r²SCAN predicts that the (01-14) facet of Y3Cu2Ga (P-3m1) has a work function Φ of 3.47 eV.

r²SCAN gives the (130) facet of NiB (Cmcm) (no spin) a work function Φ of 5.32 eV.

r²SCAN+rVV10 gives the (116) facet of NdPt2In7 (I4/mmm) a work function Φ of 4.20 eV.

r²SCAN predicts that the (110) surface of L10 TiGa (P4/mmm) has a work function Φ of 4.09 eV.

r²SCAN predicts that the (21-30) facet of NiAs-type AuSn has a work function Φ of 4.38 eV.

r²SCAN gives the (112) facet of ScAu2 (I4/mmm) a work function Φ of 3.51 eV.

r²SCAN gives the (110) facet of Ni3Zn (I4/mmm) a work function Φ of 4.28 eV.

r²SCAN predicts that the (221) facet of CaRh (Pm-3m) has a work function Φ of 2.65 eV.

r²SCAN predicts that the (01-12) facet of Mg2RhCu3 (R-3m) has a work function Φ of 4.06 eV.

r²SCAN gives the (011) facet of HfFeAl (Cmcm) a work function Φ of 3.82 eV.

r²SCAN+rVV10 gives the (0001) surface of PtAgBi2 (P-3m1) a work function Φ of 4.00 eV.

r²SCAN predicts that the (211) surface of Sr3Rh4Pb13 (Pm-3n) has a work function Φ of 3.84 eV.